Relaxed structures from a DFT study of B substituting for Si at the coincidence interface of Pnma NiSi(010) with Ta-terminated WC-type TaN(0001)

They can include metastable forms and reference structures, such as a clean host or a free molecule. Learned potentials proposed many of the starting structures, and made any amorphous part.

A slab (BN57Ni72Si71Ta76), relaxed in r2SCAN with the first 58 atoms held:
277
Lattice="5.1101 5.5699 0 -15.3303 11.1397 0 0 0 34.4" pbc="T T F"
N -0.074 0.085 13.691
N -1.903 2.437 13.698
N 1.021 2.714 13.693
N -3.801 4.75 13.738
N -0.84 5.051 13.725
N 2.139 5.364 13.677
N 0.242 7.666 13.691
N -10.554 9.184 13.733
N -7.588 9.476 13.725
N -4.634 9.766 13.745
N -12.416 11.509 13.699
N -9.488 11.824 13.68
N -6.497 12.125 13.7
N -11.359 14.149 13.678
N -8.415 14.457 13.674
N -8.675 6.841 13.757
N -5.695 7.109 13.754
N -2.747 7.384 13.77
N -1.7 10.045 13.775
Ta 0.819 4.392 15.137
Ta 1.862 7.042 15.098
Ta -7.904 11.197 15.1
Ta -12.706 13.131 15.128
Ta -9.766 13.466 15.105
Ta -6.839 13.784 15.136
Ta -0.34 1.745 15.156
Ta -2.147 4.115 15.248
Ta 3.726 4.629 15.182
Ta -7.13 6.185 15.24
Ta -4.139 6.348 15.224
Ta -1.116 6.737 15.195
Ta -8.928 8.512 15.241
Ta -5.986 8.781 15.188
Ta -3.072 9.076 15.245
Ta -0.087 9.301 15.15
Ta -13.846 10.562 15.159
Ta -10.824 10.837 15.226
Ta -4.951 11.445 15.183
Si 2.403 5.701 17.246
Ni -6.505 12.171 17.19
Ni 1.123 1.718 17.268
Si -0.159 3.743 17.339
Ni 0.737 7.537 17.307
Si -10.601 8.76 17.346
Si -7.922 10.109 17.319
Si -12.514 11.301 17.301
Si -9.82 14.911 17.269
Ni -1.857 2.303 17.388
Si -2.525 5.937 17.367
Si -5.017 9.732 17.426
Si -2.6 10.581 17.409
Ni -8.991 12.522 17.361
Ni -11.563 13.456 17.361
Si -5.064 4.278 17.529
Ni -9.11 6.964 17.486
Ni -4.237 7.472 17.526
Ni -6.747 7.99 17.485
Ni -1.676 8.162 17.463
Ta -0.317 1.745 6.503
Ta -5.16 3.798 6.534
Ta -2.203 4.093 6.522
Ta 0.757 4.385 6.507
Ta 3.72 4.674 6.499
Ta -7.036 6.136 6.543
Ta -4.083 6.434 6.541
Ta -1.127 6.73 6.529
Ta 1.832 7.024 6.512
Ta -8.913 8.476 6.529
Ta -5.958 8.771 6.539
Ta -3.004 9.069 6.544
Ta -13.758 10.533 6.5
Ta -10.797 10.822 6.509
Ta -7.837 11.114 6.519
Ta -4.88 11.408 6.534
Ta -12.685 13.173 6.499
Ta -9.722 13.462 6.502
Ta -6.761 13.753 6.513
N -0.049 0.083 7.968
N -1.935 2.432 7.98
N 1.026 2.723 7.971
N -3.819 4.775 8.004
N -0.861 5.069 7.989
N 2.1 5.362 7.973
N -8.652 6.82 8.006
N -5.698 7.114 8.014
N -2.743 7.412 8.011
N 0.214 7.707 7.995
N -10.532 9.165 7.985
N -7.575 9.456 7.998
N -4.62 9.752 8.01
N -1.666 10.049 8.014
N -12.418 11.513 7.97
N -9.458 11.803 7.977
N -6.498 12.096 7.99
N -11.344 14.153 7.966
N -8.382 14.444 7.971
Ta -0.329 1.746 9.38
Ta -5.173 3.797 9.414
Ta -2.214 4.092 9.402
Ta 0.746 4.385 9.384
Ta 3.705 4.677 9.375
Ta -7.054 6.139 9.427
Ta -4.097 6.434 9.424
Ta -1.139 6.729 9.408
Ta 1.821 7.023 9.387
Ta -8.934 8.484 9.409
Ta -5.976 8.777 9.42
Ta -3.021 9.071 9.427
Ta -13.776 10.539 9.377
Ta -10.817 10.83 9.387
Ta -7.858 11.123 9.394
Ta -4.899 11.416 9.413
Ta -12.701 13.177 9.375
Ta -9.742 13.469 9.376
Ta -6.782 13.762 9.39
N -0.055 0.083 10.824
N -1.933 2.433 10.835
N 1.021 2.723 10.824
N 2.099 5.359 10.824
N -10.544 9.173 10.845
N -12.426 11.514 10.828
N -9.472 11.806 10.83
N -6.507 12.104 10.843
N -11.352 14.155 10.82
N -8.393 14.45 10.824
N -3.821 4.771 10.866
N -0.863 5.066 10.85
N -8.66 6.827 10.87
N -5.705 7.114 10.878
N -2.748 7.409 10.876
N 0.211 7.704 10.85
N -7.586 9.46 10.855
N -4.627 9.754 10.872
N -1.673 10.048 10.881
Ta -0.326 1.747 12.268
Ta -5.168 3.787 12.303
Ta -2.205 4.087 12.304
Ta 0.754 4.381 12.273
Ta 3.706 4.676 12.266
Ta -7.055 6.138 12.33
Ta -4.094 6.426 12.326
Ta -1.135 6.72 12.303
Ta 1.833 7.02 12.264
Ta -8.935 8.492 12.311
Ta -5.978 8.777 12.313
Ta -3.019 9.066 12.332
Ta -13.778 10.54 12.269
Ta -10.822 10.831 12.288
Ta -7.861 11.127 12.272
Ta -4.901 11.421 12.305
Ta -12.703 13.177 12.261
Ta -9.748 13.473 12.253
Ta -6.784 13.772 12.279
Si -0.54 1.052 18.809
Ni 3.722 4.472 18.806
Si 2.018 2.964 18.886
Ni -14.133 10.649 18.919
Si -7.961 13.866 18.88
Si -3.298 3.031 19.011
Ni -1.582 4.533 19.006
Ni 0.973 5.103 18.96
Si -0.66 6.731 18.991
Ni -11.567 10.008 19.037
Si -10.646 12.143 18.976
Ni -4.051 5.284 19.209
Si -5.763 6.776 19.16
Si -8.238 8.355 19.185
Si -3.158 8.538 19.217
Ni -6.538 10.005 19.179
Si -5.624 12.194 19.242
Ni -1.451 10.086 19.283
Ni -9.014 10.607 19.254
Ni -3.972 10.698 19.322
Ni -1.575 2.324 20.516
Si 2.676 5.695 20.517
Ni -11.712 13.493 20.543
Ni 1.03 1.653 20.575
Si 0.11 3.824 20.608
Si -12.598 11.299 20.623
Si -10.022 14.995 20.56
Ni 0.986 7.252 20.681
Ni -9.151 12.81 20.692
Si -4.961 3.897 20.846
Si -2.402 5.787 20.771
Ni -1.539 7.951 20.817
Si -10.074 9.377 20.777
Si -7.469 11.275 20.836
Ni -6.646 13.47 20.819
Si -7.477 5.758 20.931
Ni -9.187 7.222 20.927
Ni -4.103 7.271 20.893
Ni -6.641 7.928 20.936
Si -4.979 9.446 20.911
Si -0.601 1.066 22.193
Si 2.023 2.901 22.243
Ni 3.662 4.446 22.216
Si -3.113 2.944 22.315
Ni -1.43 4.455 22.326
Ni 1.108 5.104 22.268
Ni -14.239 10.697 22.289
Si -10.826 12.245 22.297
Si -0.555 6.646 22.407
Ni -11.705 10.037 22.35
Ni -9.134 10.722 22.386
Si -8.297 14.098 22.377
Ni -3.976 5.147 22.495
Si -8.223 8.539 22.549
Si -3.105 8.531 22.535
Si -5.695 12.198 22.507
Si -5.665 6.659 22.589
Ni -6.541 10.032 22.576
Ni -1.42 10.043 22.569
Ni -3.987 10.7 22.581
Ni 1.005 1.648 23.894
Ni -1.508 2.337 23.888
Si 0.176 3.829 23.944
Si 2.695 5.686 23.904
Ni 1.067 7.238 24
Si -10.138 9.459 24.021
Si -12.623 11.282 24.027
Ni -9.275 12.826 24.024
Ni -11.796 13.426 24.025
Si -10.166 15.02 23.961
Si -2.329 5.733 24.09
Ni -1.454 7.928 24.144
Si -7.555 11.364 24.123
Ni -6.695 13.543 24.067
Si -4.886 3.883 24.196
Ni -9.217 7.249 24.154
Ni -4.018 7.245 24.204
Si -7.499 5.721 24.287
Ni -6.625 7.916 24.268
Si -4.953 9.445 24.274
B -10.822 12.03 25.386
Si -0.655 0.997 25.48
Si -2.921 2.908 25.603
Ni 3.509 4.462 25.606
Ni 1.132 5.049 25.595
Ni -14.251 10.668 25.592
Ni -9.21 10.776 25.57
Si 1.903 2.805 25.705
Ni -1.294 4.497 25.653
Si -8.364 8.673 25.739
Si -8.175 14.143 25.724
Si -0.396 6.652 25.789
Si -3.023 8.591 25.795
Ni -6.635 10.119 25.804
Ni -11.684 10.193 25.796
Si -5.767 12.296 25.786
Ni -3.866 5.097 25.884
Si -5.599 6.591 25.897
Ni -1.299 10.033 25.943
Ni -4.048 10.777 25.897
Ni -10.367 13.83 26.089
Si -12.453 11.937 27.141
Ni 0.731 1.413 27.213
Ni 1.441 7.125 27.235
Ni -6.761 7.997 27.155
Ni -3.979 7.288 27.298
Ni -9.322 7.463 27.326
Si 0.16 3.68 27.432
Si -2.225 5.858 27.447
Ni -1.369 7.872 27.351
Ni -6.791 13.599 27.393
Si -4.703 3.609 27.485
Si -7.579 6.019 27.52
Si -10.148 9.536 27.487
Si -7.97 11.55 27.466
Ni -10.252 11.785 27.472
Si 2.331 5.009 27.594
Si -5.08 9.293 27.572
Si -10.446 15.831 27.584
Ni -2.406 3.686 27.719
Si -1.456 1.644 27.831
Ni -2.952 9.541 27.893
Ni -5.835 11.308 27.855
Si -9.118 13.747 28.051

A slab (N57Ni72Si72Ta76), relaxed in r2SCAN with the first 58 atoms held:
277
Lattice="5.1101 5.5699 0 -15.3303 11.1397 0 0 0 34.4" pbc="T T F"
N -0.074 0.085 13.691
N -1.903 2.437 13.698
N 1.021 2.714 13.693
N -3.801 4.75 13.738
N -0.84 5.051 13.725
N 2.139 5.364 13.677
N 0.242 7.666 13.691
N -10.554 9.184 13.733
N -7.588 9.476 13.725
N -4.634 9.766 13.745
N -12.416 11.509 13.699
N -9.488 11.824 13.68
N -6.497 12.125 13.7
N -11.359 14.149 13.678
N -8.415 14.457 13.674
N -8.675 6.841 13.757
N -5.695 7.109 13.754
N -2.747 7.384 13.77
N -1.7 10.045 13.775
Ta 0.819 4.392 15.137
Ta 1.862 7.042 15.098
Ta -7.904 11.197 15.1
Ta -12.706 13.131 15.128
Ta -9.766 13.466 15.105
Ta -6.839 13.784 15.136
Ta -0.34 1.745 15.156
Ta -2.147 4.115 15.248
Ta 3.726 4.629 15.182
Ta -7.13 6.185 15.24
Ta -4.139 6.348 15.224
Ta -1.116 6.737 15.195
Ta -8.928 8.512 15.241
Ta -5.986 8.781 15.188
Ta -3.072 9.076 15.245
Ta -0.087 9.301 15.15
Ta -13.846 10.562 15.159
Ta -10.824 10.837 15.226
Ta -4.951 11.445 15.183
Si 2.403 5.701 17.246
Ni -6.505 12.171 17.19
Ni 1.123 1.718 17.268
Si -0.159 3.743 17.339
Ni 0.737 7.537 17.307
Si -10.601 8.76 17.346
Si -7.922 10.109 17.319
Si -12.514 11.301 17.301
Si -9.82 14.911 17.269
Ni -1.857 2.303 17.388
Si -2.525 5.937 17.367
Si -5.017 9.732 17.426
Si -2.6 10.581 17.409
Ni -8.991 12.522 17.361
Ni -11.563 13.456 17.361
Si -5.064 4.278 17.529
Ni -9.11 6.964 17.486
Ni -4.237 7.472 17.526
Ni -6.747 7.99 17.485
Ni -1.676 8.162 17.463
Ta -0.317 1.745 6.504
Ta -5.16 3.797 6.535
Ta -2.203 4.093 6.522
Ta 0.757 4.385 6.508
Ta 3.72 4.674 6.5
Ta -7.036 6.136 6.544
Ta -4.082 6.434 6.542
Ta -1.127 6.73 6.529
Ta 1.832 7.024 6.513
Ta -8.913 8.476 6.529
Ta -5.958 8.771 6.54
Ta -3.004 9.069 6.544
Ta -13.758 10.533 6.501
Ta -10.796 10.822 6.509
Ta -7.837 11.114 6.519
Ta -4.88 11.408 6.535
Ta -12.685 13.173 6.5
Ta -9.722 13.462 6.502
Ta -6.761 13.753 6.514
N -0.048 0.083 7.969
N -1.935 2.432 7.981
N 1.026 2.723 7.971
N -3.819 4.775 8.005
N -0.861 5.069 7.99
N 2.1 5.362 7.974
N -8.652 6.82 8.007
N -5.698 7.114 8.014
N -2.743 7.412 8.011
N 0.214 7.707 7.996
N -10.532 9.165 7.986
N -7.575 9.456 7.999
N -4.619 9.752 8.011
N -1.666 10.049 8.014
N -12.418 11.513 7.971
N -9.458 11.803 7.977
N -6.498 12.096 7.99
N -11.344 14.153 7.967
N -8.382 14.444 7.972
Ta -0.329 1.746 9.38
Ta -5.173 3.797 9.415
Ta -2.214 4.091 9.402
Ta 0.746 4.385 9.385
Ta 3.705 4.677 9.376
Ta -7.054 6.139 9.427
Ta -4.097 6.434 9.424
Ta -1.139 6.729 9.409
Ta 1.821 7.023 9.388
Ta -8.934 8.484 9.41
Ta -5.976 8.777 9.421
Ta -3.021 9.071 9.427
Ta -13.776 10.539 9.378
Ta -10.817 10.83 9.388
Ta -7.858 11.123 9.395
Ta -4.899 11.416 9.414
Ta -12.701 13.177 9.376
Ta -9.742 13.469 9.377
Ta -6.782 13.762 9.39
N -0.055 0.083 10.825
N -1.933 2.433 10.835
N 1.021 2.723 10.825
N 2.099 5.359 10.825
N -10.544 9.173 10.845
N -12.426 11.514 10.828
N -9.472 11.806 10.831
N -6.507 12.104 10.843
N -11.352 14.155 10.82
N -8.392 14.45 10.824
N -3.821 4.771 10.867
N -0.863 5.066 10.851
N -8.66 6.827 10.871
N -5.705 7.114 10.878
N -2.748 7.409 10.877
N 0.211 7.704 10.851
N -7.586 9.46 10.856
N -4.627 9.754 10.873
N -1.673 10.048 10.881
Ta -0.326 1.746 12.269
Ta -5.168 3.787 12.303
Ta -2.205 4.087 12.304
Ta 0.755 4.381 12.273
Ta 3.706 4.676 12.267
Ta -7.055 6.138 12.331
Ta -4.093 6.426 12.326
Ta -1.135 6.72 12.303
Ta 1.833 7.02 12.264
Ta -8.935 8.492 12.311
Ta -5.978 8.777 12.313
Ta -3.019 9.066 12.332
Ta -13.778 10.54 12.27
Ta -10.822 10.831 12.289
Ta -7.861 11.127 12.272
Ta -4.901 11.421 12.305
Ta -12.703 13.177 12.261
Ta -9.748 13.473 12.254
Ta -6.784 13.772 12.279
Si -0.546 1.05 18.805
Ni 3.722 4.471 18.807
Si 2.018 2.966 18.883
Ni -14.133 10.649 18.917
Si -7.953 13.862 18.88
Si -3.3 3.03 19.012
Ni -1.584 4.532 19.006
Ni 0.97 5.104 18.958
Si -0.662 6.732 18.992
Ni -11.563 10.01 19.038
Si -10.644 12.146 18.979
Ni -4.051 5.282 19.209
Si -5.763 6.774 19.16
Si -8.235 8.354 19.187
Si -3.158 8.535 19.218
Ni -6.537 10.004 19.181
Si -5.621 12.192 19.242
Ni -1.451 10.084 19.283
Ni -9.011 10.607 19.254
Ni -3.971 10.696 19.323
Ni -1.579 2.323 20.516
Si 2.672 5.691 20.52
Ni 1.024 1.653 20.558
Si 0.102 3.828 20.606
Si -12.593 11.305 20.62
Ni -11.715 13.493 20.551
Si -10.026 14.99 20.552
Ni 0.984 7.25 20.683
Ni -9.145 12.809 20.693
Si -4.961 3.894 20.848
Si -2.403 5.783 20.773
Ni -1.54 7.947 20.819
Si -10.063 9.378 20.78
Si -7.465 11.269 20.841
Ni -6.636 13.469 20.822
Si -7.475 5.753 20.933
Ni -9.183 7.219 20.93
Ni -4.102 7.268 20.893
Ni -6.64 7.924 20.939
Si -4.977 9.443 20.913
Si -0.61 1.069 22.193
Si 1.988 2.912 22.222
Ni 3.655 4.445 22.222
Si -3.112 2.938 22.321
Ni -1.434 4.452 22.332
Ni 1.101 5.106 22.272
Ni -11.689 10.041 22.348
Ni -14.248 10.706 22.259
Si -10.811 12.247 22.302
Si -0.56 6.645 22.412
Ni -9.126 10.718 22.401
Si -8.285 14.117 22.361
Ni -3.976 5.141 22.498
Si -3.104 8.524 22.539
Si -5.691 12.184 22.505
Si -5.662 6.652 22.59
Si -8.221 8.534 22.555
Ni -6.537 10.023 22.582
Ni -1.418 10.036 22.571
Ni -3.982 10.693 22.584
Ni 0.988 1.651 23.902
Ni -1.51 2.33 23.901
Si 2.691 5.685 23.913
Si 0.172 3.825 23.954
Ni 1.064 7.235 24.005
Si -10.115 9.445 24.049
Si -12.703 11.246 23.989
Ni -9.222 12.857 24.015
Ni -11.825 13.5 23.956
Si -10.155 15.056 23.98
Si -2.331 5.726 24.098
Si -7.541 11.346 24.149
Ni -6.677 13.526 24.056
Si -4.89 3.882 24.203
Ni -9.207 7.233 24.154
Ni -4.018 7.241 24.212
Ni -1.456 7.924 24.151
Si -7.493 5.711 24.292
Ni -6.614 7.906 24.268
Si -4.95 9.443 24.284
Si -10.874 12.094 25.442
Si -0.642 0.984 25.5
Si -2.928 2.904 25.611
Ni 3.477 4.463 25.615
Ni 1.118 5.047 25.594
Ni -14.228 10.661 25.643
Si 1.919 2.763 25.745
Ni -1.297 4.488 25.664
Ni -9.149 10.706 25.663
Si -8.149 14.074 25.742
Si -0.401 6.649 25.794
Si -8.333 8.615 25.761
Si -3.02 8.581 25.808
Ni -11.705 10.08 25.772
Ni -6.617 10.102 25.83
Si -5.748 12.292 25.802
Ni -3.867 5.093 25.894
Si -5.599 6.59 25.911
Ni -4.038 10.768 25.911
Ni -1.302 10.032 25.954
Ni -10.285 14.017 26.233
Ni 1.428 7.126 27.247
Ni -6.746 7.983 27.201
Ni 0.742 1.4 27.259
Ni -3.974 7.278 27.314
Si 0.162 3.669 27.438
Ni -9.315 7.466 27.375
Ni -1.366 7.864 27.362
Si -12.511 11.702 27.392
Ni -6.755 13.59 27.425
Si -4.709 3.611 27.497
Si -2.22 5.85 27.458
Si -10.161 9.552 27.538
Si -7.954 11.575 27.52
Si 2.307 5.012 27.593
Si -7.579 6.012 27.552
Si -5.064 9.284 27.594
Ni -10.232 11.816 27.628
Ni -2.412 3.68 27.729
Si -10.464 15.886 27.659
Si -1.463 1.638 27.833
Ni -2.939 9.532 27.91
Ni -5.816 11.299 27.874
Si -9.038 13.79 28.149

A slab (BN57Ni72Si71Ta76), relaxed in r2SCAN with the first 58 atoms held:
277
Lattice="5.1101 5.5699 0 -15.3303 11.1397 0 0 0 34.4" pbc="T T F"
N -0.074 0.085 13.691
N -1.903 2.437 13.698
N 1.021 2.714 13.693
N -3.801 4.75 13.738
N -0.84 5.051 13.725
N 2.139 5.364 13.677
N 0.242 7.666 13.691
N -10.554 9.184 13.733
N -7.588 9.476 13.725
N -4.634 9.766 13.745
N -12.416 11.509 13.699
N -9.488 11.824 13.68
N -6.497 12.125 13.7
N -11.359 14.149 13.678
N -8.415 14.457 13.674
N -8.675 6.841 13.757
N -5.695 7.109 13.754
N -2.747 7.384 13.77
N -1.7 10.045 13.775
Ta 0.819 4.392 15.137
Ta 1.862 7.042 15.098
Ta -7.904 11.197 15.1
Ta -12.706 13.131 15.128
Ta -9.766 13.466 15.105
Ta -6.839 13.784 15.136
Ta -0.34 1.745 15.156
Ta -2.147 4.115 15.248
Ta 3.726 4.629 15.182
Ta -7.13 6.185 15.24
Ta -4.139 6.348 15.224
Ta -1.116 6.737 15.195
Ta -8.928 8.512 15.241
Ta -5.986 8.781 15.188
Ta -3.072 9.076 15.245
Ta -0.087 9.301 15.15
Ta -13.846 10.562 15.159
Ta -10.824 10.837 15.226
Ta -4.951 11.445 15.183
Si 2.403 5.701 17.246
Ni -6.505 12.171 17.19
Ni 1.123 1.718 17.268
Si -0.159 3.743 17.339
Ni 0.737 7.537 17.307
Si -10.601 8.76 17.346
Si -7.922 10.109 17.319
Si -12.514 11.301 17.301
Si -9.82 14.911 17.269
Ni -1.857 2.303 17.388
Si -2.525 5.937 17.367
Si -5.017 9.732 17.426
Si -2.6 10.581 17.409
Ni -8.991 12.522 17.361
Ni -11.563 13.456 17.361
Si -5.064 4.278 17.529
Ni -9.11 6.964 17.486
Ni -4.237 7.472 17.526
Ni -6.747 7.99 17.485
Ni -1.676 8.162 17.463
Ta -0.317 1.745 6.504
Ta -5.16 3.797 6.535
Ta -2.203 4.093 6.522
Ta 0.757 4.385 6.508
Ta 3.72 4.674 6.5
Ta -7.036 6.135 6.544
Ta -4.082 6.434 6.542
Ta -1.127 6.73 6.529
Ta 1.832 7.024 6.513
Ta -8.913 8.476 6.529
Ta -5.958 8.771 6.54
Ta -3.004 9.069 6.544
Ta -13.758 10.533 6.501
Ta -10.796 10.822 6.51
Ta -7.837 11.113 6.519
Ta -4.88 11.408 6.535
Ta -12.685 13.173 6.5
Ta -9.722 13.462 6.502
Ta -6.761 13.753 6.514
N -0.048 0.083 7.969
N -1.935 2.432 7.981
N 1.026 2.723 7.971
N -3.819 4.775 8.005
N -0.861 5.069 7.99
N 2.1 5.362 7.974
N -8.652 6.82 8.007
N -5.698 7.114 8.014
N -2.743 7.412 8.011
N 0.214 7.707 7.996
N -10.532 9.165 7.986
N -7.575 9.456 7.999
N -4.619 9.752 8.011
N -1.666 10.049 8.014
N -12.418 11.513 7.971
N -9.458 11.803 7.977
N -6.498 12.096 7.99
N -11.344 14.153 7.967
N -8.382 14.444 7.972
Ta -0.329 1.746 9.38
Ta -5.173 3.797 9.415
Ta -2.214 4.091 9.402
Ta 0.746 4.385 9.385
Ta 3.705 4.677 9.376
Ta -7.054 6.139 9.427
Ta -4.097 6.434 9.424
Ta -1.139 6.729 9.409
Ta 1.821 7.023 9.388
Ta -8.934 8.484 9.41
Ta -5.976 8.777 9.421
Ta -3.021 9.071 9.427
Ta -13.776 10.539 9.378
Ta -10.817 10.83 9.388
Ta -7.858 11.123 9.395
Ta -4.899 11.416 9.414
Ta -12.701 13.177 9.376
Ta -9.742 13.469 9.377
Ta -6.782 13.762 9.39
N -0.055 0.083 10.825
N -1.933 2.433 10.835
N 1.021 2.723 10.825
N 2.099 5.359 10.825
N -10.544 9.173 10.845
N -12.426 11.514 10.828
N -9.472 11.806 10.831
N -6.507 12.104 10.843
N -11.352 14.155 10.82
N -8.392 14.45 10.824
N -3.821 4.771 10.867
N -0.863 5.066 10.851
N -8.66 6.827 10.871
N -5.705 7.114 10.878
N -2.748 7.409 10.877
N 0.211 7.704 10.851
N -7.586 9.46 10.856
N -4.627 9.754 10.873
N -1.673 10.047 10.881
Ta -0.326 1.746 12.269
Ta -5.168 3.787 12.303
Ta -2.205 4.087 12.304
Ta 0.755 4.381 12.273
Ta 3.706 4.676 12.267
Ta -7.055 6.138 12.331
Ta -4.094 6.426 12.326
Ta -1.135 6.72 12.303
Ta 1.833 7.02 12.264
Ta -8.935 8.492 12.311
Ta -5.978 8.777 12.313
Ta -3.019 9.065 12.332
Ta -13.778 10.54 12.27
Ta -10.822 10.831 12.289
Ta -7.861 11.127 12.272
Ta -4.901 11.421 12.306
Ta -12.703 13.176 12.261
Ta -9.748 13.473 12.254
Ta -6.784 13.772 12.279
Si -0.547 1.051 18.802
Ni 3.731 4.472 18.801
Si 2.024 2.975 18.872
Ni -14.125 10.653 18.907
Si -7.914 13.851 18.855
Si -3.299 3.029 19.012
Ni -1.589 4.533 19.008
Ni 0.964 5.111 18.952
Si -0.671 6.735 18.993
Ni -11.551 10.011 19.029
Si -10.634 12.142 18.972
Ni -4.059 5.282 19.214
Si -5.768 6.779 19.168
Si -8.232 8.345 19.194
Si -3.162 8.528 19.224
Ni -6.533 9.997 19.186
Si -5.616 12.186 19.242
Ni -1.457 10.085 19.288
Ni -9 10.605 19.26
Ni -3.973 10.687 19.328
Ni 1.035 1.649 20.53
Ni -1.578 2.324 20.523
Si 2.676 5.701 20.5
Ni -11.698 13.5 20.529
Si -10 14.993 20.541
Si 0.108 3.819 20.589
Si -12.574 11.31 20.606
Ni 0.978 7.248 20.676
Ni -9.124 12.814 20.674
Si -4.971 3.89 20.849
Si -2.409 5.784 20.776
Ni -1.548 7.945 20.826
Si -10.061 9.376 20.78
Si -7.454 11.267 20.848
Ni -6.625 13.465 20.818
Si -7.487 5.745 20.947
Ni -9.19 7.215 20.944
Ni -4.111 7.266 20.907
Si -4.985 9.442 20.93
Ni -6.648 7.919 20.956
Si -0.578 1.052 22.172
Si 1.987 2.912 22.195
Ni 3.667 4.439 22.171
Ni 1.106 5.107 22.237
Ni -14.21 10.722 22.245
Si -3.118 2.935 22.309
Ni -1.43 4.446 22.321
Si -10.796 12.256 22.274
Si -8.254 14.121 22.345
Si -0.564 6.637 22.412
Ni -11.675 10.054 22.358
Ni -9.125 10.72 22.396
Ni -3.984 5.131 22.5
Si -5.704 12.203 22.538
Si -5.677 6.641 22.606
Si -8.236 8.531 22.574
Si -3.107 8.51 22.559
Ni -6.551 10.027 22.6
Ni -1.43 10.023 22.583
Ni -3.998 10.688 22.611
Ni -1.49 2.307 23.842
Ni 1.009 1.676 23.903
Si 0.196 3.829 23.932
Si 2.697 5.615 23.888
Ni -11.796 13.523 23.903
Si -10.111 15.054 23.908
Ni 1.086 7.195 23.982
Si -12.602 11.344 23.984
Ni -9.238 12.887 23.993
Si -2.335 5.71 24.088
Si -10.15 9.483 24.07
Ni -6.7 13.547 24.111
Si -4.887 3.847 24.193
Ni -9.225 7.242 24.182
Ni -4.027 7.213 24.221
Ni -1.446 7.888 24.18
Si -7.59 11.354 24.151
Si -7.507 5.691 24.315
Ni -6.64 7.884 24.293
Si -4.972 9.415 24.289
Si -0.737 0.993 25.502
Ni -14.244 10.778 25.514
Si -2.894 2.862 25.56
Ni 3.624 4.387 25.573
Ni -1.288 4.463 25.609
Ni 1.183 4.985 25.615
Si -10.766 12.455 25.646
Ni -9.212 10.766 25.672
Si -8.332 14.237 25.674
Si 1.925 2.745 25.784
Si -0.314 6.612 25.83
Si -3.039 8.575 25.797
Si -8.384 8.658 25.767
Ni -6.656 10.089 25.816
Ni -11.732 10.213 25.804
Si -5.795 12.253 25.785
Ni -3.863 5.022 25.895
Si -5.593 6.529 25.909
Ni -4.074 10.743 25.912
Ni -1.282 9.975 25.956
Ni -6.765 7.946 27.145
Ni 1.758 6.968 27.195
Ni 0.61 1.348 27.261
B -1.376 1.898 27.326
Ni -3.973 7.246 27.291
Ni -9.337 7.385 27.306
Ni -1.395 7.823 27.323
Si -12.627 11.703 27.339
Ni -6.887 13.56 27.297
Ni -11.595 13.813 27.337
Si -2.215 5.79 27.412
Si -4.622 3.392 27.462
Si 0.044 3.596 27.472
Si -7.567 5.959 27.509
Si -10.2 9.439 27.475
Si -10.285 15.81 27.497
Si -5.106 9.262 27.577
Si -8.036 11.483 27.58
Ni -2.342 3.596 27.678
Si 2.29 4.737 27.657
Ni -10.34 11.654 27.745
Ni -2.978 9.493 27.903
Ni -5.885 11.282 27.867
Si -9.233 13.666 27.895
